Calculated properties

## hexagonal Y₃Pd₂AuIn₃ in #189
r²SCAN results
mean imaginary dielectric constant ε₂ due to interband transitions at wavelengths of 800 to 2500 nm: 24

## ScB4 in P4/mbm
r²SCAN results
mean imaginary dielectric constant ε₂ due to interband transitions at wavelengths of 800 to 2500 nm: 26

## orthorhombic Y₂RuIrAl in #44
r²SCAN results
mean imaginary dielectric constant ε₂ due to interband transitions at wavelengths of 800 to 2500 nm: 34

## SrMgAu2Sn in I-4m2
r²SCAN results
mean imaginary dielectric constant ε₂ due to interband transitions at wavelengths of 800 to 2500 nm: 26

## orthorhombic Mn₆CoRu in #65
r²SCAN results
mean imaginary dielectric constant ε₂ due to interband transitions at wavelengths of 800 to 2500 nm: 33

## tetragonal CaYPt₂ in #123
r²SCAN results
mean imaginary dielectric constant ε₂ due to interband transitions at wavelengths of 800 to 2500 nm: 16

## orthorhombic La₃Pd₂Zn₂Si₄ in #71
r²SCAN results
mean imaginary dielectric constant ε₂ due to interband transitions at wavelengths of 800 to 2500 nm: 27

## monoclinic Ca₂MgIr₂Sn₃ in #8
r²SCAN results
mean imaginary dielectric constant ε₂ due to interband transitions at wavelengths of 800 to 2500 nm: 31

## tetragonal CaAu₄Al₈Si in #139
r²SCAN results
mean imaginary dielectric constant ε₂ due to interband transitions at wavelengths of 800 to 2500 nm: 38

## tetragonal Ba₂Cu₄SnSb₃ in #115
r²SCAN results
mean imaginary dielectric constant ε₂ due to interband transitions at wavelengths of 800 to 2500 nm: 24

## hexagonal YPt₂Cu₃ in #191
r²SCAN results
mean imaginary dielectric constant ε₂ due to interband transitions at wavelengths of 800 to 2500 nm: 46

## orthorhombic Sc₃Au₄Ga₄ in #71
r²SCAN results
mean imaginary dielectric constant ε₂ due to interband transitions at wavelengths of 800 to 2500 nm: 32

## tetragonal CaPd₈Al₄ in #139
r²SCAN results
mean imaginary dielectric constant ε₂ due to interband transitions at wavelengths of 800 to 2500 nm: 43

## orthorhombic Pd₅Cd in #65
r²SCAN results
mean imaginary dielectric constant ε₂ due to interband transitions at wavelengths of 800 to 2500 nm: 48

## orthorhombic MgAu₄ in #74
r²SCAN results
mean imaginary dielectric constant ε₂ due to interband transitions at wavelengths of 800 to 2500 nm: 38

## tetragonal Sr₂YPd₃Sb₄ in #115
r2SCAN+rVV10 results
mean imaginary dielectric constant ε₂ due to interband transitions at wavelengths of 800 to 2500 nm: 12